Calculated properties

monoclinic ZrO₂ in P2₁/c, #14, complex formed by a fluorine atom occupying an oxygen lattice site and interstitial hydrogen, charge +1, spin 1/2, on the O site with 3 Zr at a mean 2.09 Å, about C1 symmetry, nucleus: Zr with 7 O at 2.05 to 2.25 Å, 3.34 Å from the atom with the most spin; HSE06 (remark: hardly checked against measurements for such a metal; this charge is never the stable one; much of the isotropic part may be the PAW potential's error; the isotropic part is numerically unsure by about 3 MHz; the orbital term is left out, and may be large; the isotropic part lacks core polarization); isotropic ⁹¹Zr hyperfine coupling a: -8.04 MHz
monoclinic ordered Hf₀.₅Zr₀.₅O₂ in Pc, #7, hafnium vacancy defect, polar orthorhombic phase, Hf and Zr in alternate (001) planes, charge -1, spin 1/2, about C1 symmetry, nucleus: Zr with 7 O at 2.04 to 2.29 Å, 5.12 Å from the atom with the most spin; PBEsol on HSE06 geometries (remark: the state is in doubt; the isotropic part is numerically unsure by about 3 MHz; the isotropic part lacks core polarization); isotropic ⁹¹Zr hyperfine coupling a: -0.88 MHz